Computed values

## M-type gadolinium tantalate
DSH results
computed largest energy gap near the Fermi level: 6.569 eV
computed E_gap (HOMO-LUMO): 6.569 eV
largest local spin magnetic moment μ_spin: 6.984 μB

## Sc3Ni2Ga in P4/mmm, Mn substituting for Ni, 1 in 8
r2SCAN meta-GGA results
energy of substitution: 1.5 eV

## manganese gallium germanide (MnGaGe) in #129, substitutional lead impurity at the gallium site (Pb_Ga), 1 in 8
DFT (PBEsol) results
energy of substitution: 1.7 eV

## intermetallic Fe4PtPd in #216, substitutional gold impurity at the iron site (Au_Fe), 6.25% Au
DFT (PBEsol) results
unit-cell edge length a: 6.725 Å
mean distance between the dopant and its 6 nearest neighbours: 2.471 Å
change in cell volume per atom: 3.158 %

## Sc8PTe3S3 in #166, neutral nitrogen interstitial defect (N_i), 30-atom cell, from the pure elements
r2SCAN meta-GGA results
formation energy: -1.7 eV

## intermetallic FePt2 in #139, (001) surface plane, 11.3 Å film
PBEsol+SOC results
surface formation energy: 1.9 J m⁻²

## Cu3AsS4 in #215, substitutional indium impurity at the copper site (In_Cu), 1 in 12
r2SCAN meta-GGA results
N(E) within ~0.4 eV of EF: 0.332 states/eV per atom

## Ga3Al3P5As in #3
r2SCAN meta-GGA results
unit-cell edge length a: 5.505 Å
cell parameter along the b axis: 5.499 Å
c-axis lattice parameter: 8.691 Å

## Sn3Pt2S10 in C2/m, sheet, 1 layer
r2SCAN+D3(BJ) results
VBM depth below vacuum: 6.7 eV

## ordered Ga0.25Al0.75As in #160, substitutional lead impurity at the aluminum site (Pb_Al) (site 4 of 6), 1 in 18
PET-OMat-S (machine-learned potential) results
energy of substitution: 1.8 eV

## NbRh2Cu in P4/mmm, Ni substituting for Cu, 1 in 8
HSE06 hybrid DFT results
N(E) within ~0.4 eV of EF: 0.171 states/eV per atom

## rhombohedral bismuth in #166, substitutional tantalum dopant (Ta_Bi), 1 in 32
HSE06 hybrid DFT results
remark: doubtful
N(E) within ~0.4 eV of EF: 0.333 states/eV per atom

## α-Sr2VO4 in #139, substitutional platinum impurity at the vanadium site (Pt_V), 1 in 5
r2SCAN meta-GGA results
unit-cell edge length a: 3.831 Å
c-axis lattice parameter: 12.66 Å
mean distance between the dopant and its 6 nearest neighbours: 1.998 Å
change in cell volume per atom: 1.569 %

## zirconium iron antimonide (Zr5FeSb3) in #193, substitutional tin impurity at the antimony site (Sn_Sb), 1 in 12
PET-OMat-S (machine-learned potential) results
energy of substitution: 0.2 eV

## Cu2HfS2Se in P-1, Br substituting for Se, 1 in 4
r2SCAN meta-GGA results
unit-cell edge length a: 3.752 Å
cell parameter along the b axis: 6.953 Å
c-axis lattice parameter: 9.568 Å
mean distance between the dopant and its 6 nearest neighbours: 2.951 Å
change in cell volume per atom: 1.815 %

## Bi2SbAs5Te6 in #6
DFT-LDA results
remark: doubtful: it relaxed to a cell whose proportions differ from the given one's by over 8%
volume per atom: 28 Å³ per atom

## Ti3SnO8 in Immm
HSE06 hybrid DFT results
D_calc: 5.020 g/cc
mean distance to the closest neighbouring atom: 1.955 Å
unit-cell edge length a: 6.020 Å
cell parameter along the b axis: 6.546 Å
c-axis lattice parameter: 6.552 Å
avg. distance from Sn to its 6 NNs: 2.044 Å

## InAl5As3Sb3 in #156, neutral aluminum on the antimony site (Al_Sb) (site 3 of 3), 36-atom cell
DFT (PBEsol) results
remark: doubtful: the moment doesn't fit the electron count, so bands are partly filled on this k-mesh
net spin magnetic moment per cell: 0.667 μB
largest local spin magnetic moment μ_spin: 0.048 μB

## Sc5Si2Bi in Fmmm
r2SCAN meta-GGA results
N(E) within ~0.4 eV of EF: 1.070 states/eV per atom

## barium rhodium gallium arsenide (BaRh2GaAs) in #107, (100) surface plane, 4.2 Å film
DFT (PBEsol) results
computed bandgap: 0.0 eV

## ordered In0.5Al0.5Se in #2
r2SCAN meta-GGA results
computed bandgap: 0.7 eV

## ScCuSeS in #8
vdW-DF2 results
alloy formation enthalpy from the P3m1 parent compounds ScCuSe2 and ScCuS2: 7.586 meV atom⁻¹

## intermetallic TiFePt14 in #123
vdW-DF-cx results
N(E) within ~0.4 eV of EF: 1.079 states/eV per atom
spin polarization near EF: -2.23 %
largest local spin magnetic moment μ_spin: 3.191 μB

## tantalum ruthenium silicide (Ta2RuSi2) in #12, (100) surface plane, 8.6 Å film
HSE06 hybrid DFT results
computed bandgap: 0.0 eV